DFT results

[DFT-r2SCAN] ReRuP (space group Pnma): G = 143 GPa, Young modulus = 370 GPa
[DFT-r2SCAN] titanium oxide (TiO₂) (space group C2/m): G = 63 GPa, Young modulus = 171 GPa; vs measured: TiO2 (P42/mnm): Young's modulus = 284.2 GPa (density 4250 kg/m3, read from graph); TiO2 (phase not stated): shear modulus = 113 GPa (polycrystal, 298 K)
[DFT-r2SCAN] MoO3 (space group C2): G = 16 GPa, Young modulus = 40 GPa
[DFT-r2SCAN] hafnium gold nitride (Hf₁₁Au₆N₆) (space group Pmmn): G = 90 GPa, Young modulus = 234 GPa
[DFT-r2SCAN] K2F (space group P63/mmc): G = 4 GPa, Young modulus = 11 GPa
[DFT-r2SCAN] barium bismuth oxide (Ba₄Bi₂O) (space group I4mm): G = 20 GPa, Young modulus = 49 GPa
[DFT-r2SCAN] intermetallic Mn₃Ni₅ (space group Cmmm): G = 95 GPa, Young modulus = 241 GPa
[DFT-r2SCAN] trirutile Cr₂WO₆: G = 114 GPa, Young modulus = 295 GPa
[DFT-r2SCAN] Sr₂CoVAsO₃ (space group P4/nmm): G = 59 GPa, Young modulus = 150 GPa
[DFT-r2SCAN] NiPt3Si4 (space group P21/m): G = 84 GPa, Young modulus = 220 GPa
[r2SCAN+rVV10] Pd2Te3S (space group P63/mmc): G = 24 GPa, Young modulus = 65 GPa
[DFT-r2SCAN] UB₂C (space group R-3m): G = 147 GPa, Young modulus = 347 GPa